First-principles data

Q: What does WC give for Pb5 S1 Se2 Te2(010) in No. 12 (8.8 Å film)?
A: The ionization potential (IP) is 4.60 eV.

Q: What does LDA give for Al1 Ga1 N1 Sb1(010) in No. 9 (11.2 Å film)?
A: The ionization potential (IP) is 4.73 eV.

Task: estimate the GGA-PBEsol result for Br4 Cs5 H1(100) in No. 139 (10.1 Å film).
Answer: ionization potential (IP) 3.78 eV

Q: What does GGA-PBEsol give for the (11-20) surface of Ba2AuP in R3m (11.4 Å film)?
A: The ionization potential (IP) is 2.87 eV.

Q: What does optPBE-vdW give for La2 Sb2 Y1(101) in No. 127 (7.7 Å film)?
A: The ionization potential (IP) is 3.45 eV.

Q: What does LDA give for the (010) surface of Cd2Hg3S3Se2 in Imm2 (8.5 Å film)?
A: The ionization potential (IP) is 5.64 eV.

Task: estimate the r²SCAN result for F2 Mn1 O1(010) in No. 14 (9.8 Å film).
Answer: ionization potential (IP) 6.33 eV

Q: What does r²SCAN give for In2 O5 Sn1(001) in No. 63 (5.2 Å film)?
A: The ionization potential (IP) is 5.73 eV.